DFT results

We ran PBEsol, quasi-harmonic to first order on Dy2BiN in P4/nmm, No. 129 and found that its mean linear thermal expansion from 300 to 1000 K by PBEsol is 10.0 10⁻⁶/K, its mean linear thermal expansion at 300 K by PBEsol is 9.6 10⁻⁶/K, its mean Grüneisen parameter at 300 K by PBEsol is 1.28 and its thermal pressure coefficient at 300 K by PBEsol is 2.13 MPa/K. When BaPb2S3 in I4/mmm is calculated with HSE06, the magnetic moment is 0.00 μB per atom. We ran HSE06 on Ca3La2Ge3O12 in Ia-3d and found that its theoretical least direct gap is 4.78 eV. We ran PBEsol, at 300 K with vibrations on La7Sn2Sb5 in I4/mmm, No. 139 and found that its volume at 300 K with vibrations by PBEsol is 33.90 Å³ per atom. We ran G0W0 from r²SCAN (with r²SCAN's spin-orbit coupling added) on LiSbSe2 in Fd-3m, No. 227 and found that its theoretical least direct gap by G0W0 with spin-orbit coupling is 1.78 eV and its theoretical excess of the least direct gap over the band gap by G0W0 with spin-orbit coupling is 0.19 eV. We ran r2SCAN on RaBaCu4As4 in P4mm, No. 99 and found that its volume is 20.4 Å³ per atom. When YPt4Ge12 in Im-3, No. 204 is calculated with r2SCAN, the magnetic moment is 0.00 μB per atom. When SrNCl in C2/m is calculated with r²SCAN+rVV10, the formation energy is -1.71 eV per atom.